{"compound": "wurtzite ZnO", "system": "(0001) film at -2% biaxial strain, uniform polarization reversal through the layered hexagonal structure", "method": "DFT (PBEsol)", "remark": "not checked against measurements", "switching barrier [meV per formula unit]": 367.3}
{"compound": "wurtzite ZnO with 66.7% Mg on the cation sublattice", "system": "(0001) thin film, +1% epitaxial strain, one Mg32Zn16O48 SQS supercell, lowest unconstrained path found for ferroelectric switching of 48 f.u.", "method": "DFT-LDA", "remark": "not checked against measurements", "switching barrier [meV per formula unit]": 52.0}
{"compound": "wurtzite ZnO with Cd on 50% of the cation sites", "system": "stress-free, one quasi-random Zn24Cd24O48 cell, uniform polarization reversal through the layered hexagonal structure", "method": "DFT (PBEsol)", "remark": "not checked against measurements", "switching barrier [meV per formula unit]": 72.9, "energy of the reversed state relative to the start, with the dopants left in place [meV per formula unit]": 0.4}
{"compound": "polar orthorhombic (Pca21) Hf0.5Zr0.5O2 with Ti on 6.25% of the cation sites", "system": "(001) film at +1% biaxial strain, one quasi-random Hf15Zr15Ti2O64 cell, uniform polarization reversal with the polar and spacer layers swapping roles", "method": "DFT (PBEsol)", "remark": "not checked against measurements", "switching barrier [meV per formula unit]": 27.6, "energy of the reversed state relative to the start, with the dopants left in place [meV per formula unit]": -0.2, "spontaneous polarization (half the charge switched along c) [μC/cm²]": 49.1}
{"compound": "wurtzite ZnO with Sr on 8.33% of the cation sites", "system": "stress-free, one quasi-random Zn44Sr4O48 cell, lowest unconstrained path found for polarization reversal in 48 formula units", "method": "r2SCAN meta-GGA", "remark": "not checked against measurements", "switching barrier [meV per formula unit]": 49.3}
{"compound": "wurtzite GaN with Sc on 33.3% of the cation sites", "system": "(0001) film at +2% biaxial strain, one quasi-random Ga32Sc16N48 cell, lowest unconstrained path found for polarization reversal in 48 formula units", "method": "HSE06 on r2SCAN+rVV10 geometries", "remark": "not checked against measurements", "switching barrier [meV per formula unit]": 72.5}
{"compound": "wurtzite GaN with 8.33% Sc on the cation sublattice", "system": "stress-free, one Ga44Sc4N48 SQS, most favourable unconstrained ferroelectric reversal path identified in a cell of 48 f.u.", "method": "HSE06 on r2SCAN+rVV10 geometries", "remark": "not checked against measurements", "switching barrier [meV per formula unit]": 99.6}
{"compound": "polar orthorhombic (Pca21) HfO2 with uncompensated vacancies on 1.56% of the O sites", "system": "(001) film at -2% biaxial strain, Hf32O63 cell, lowest unconstrained path found for polarization reversal in 32 formula units", "method": "DFT (PBEsol)", "remark": "not checked against measurements; a path that begins at a vacancy wasn't tried", "switching barrier [meV per formula unit]": 31.6}